Computed values

DFT (r2SCAN) gives La$_2$C$_3$N$_6$ (space group C2/m) a Pugh's ratio B/G of 3.01, a longitudinal sound velocity of 5.67 km/s, a S-wave velocity V$_S$ of 2.72 km/s, an average elastic wave velocity v$_m$ of 3.06 km/s, a Θ$_D$ of 369 K and a κ$_L$,min of 1.0 W/mK. r2SCAN+U predicts that VCaSi$_4$O$_{11}$ (space group Pna2$_1$) has a Pugh's ratio B/G of 1.81, a longitudinal sound velocity of 5.54 km/s, a S-wave velocity V$_S$ of 3.13 km/s, an average elastic wave velocity v$_m$ of 3.48 km/s, a Θ$_D$ of 417 K and a κ$_L$,min of 1.1 W/mK. r2SCAN+rVV10 gives MnCr3Se8 (space group R-3m) (remark: metallic, and in good metals electrons carry most of the heat) a Pugh's ratio B/G of 2.77, a longitudinal sound velocity of 3.38 km/s, a S-wave velocity V$_S$ of 1.67 km/s, an average elastic wave velocity v$_m$ of 1.87 km/s, a Θ$_D$ of 202 K and a κ$_L$,min of 0.49 W/mK. r2SCAN+rVV10 predicts that La$_4$SiBiTe$_2$ (space group P2/m) (remark: metallic, and in good metals electrons carry most of the heat) has a Pugh's ratio B/G of 1.77, a longitudinal sound velocity of 3.95 km/s, a S-wave velocity V$_S$ of 2.24 km/s, an average elastic wave velocity v$_m$ of 2.49 km/s, a Θ$_D$ of 230 K and a κ$_L$,min of 0.45 W/mK.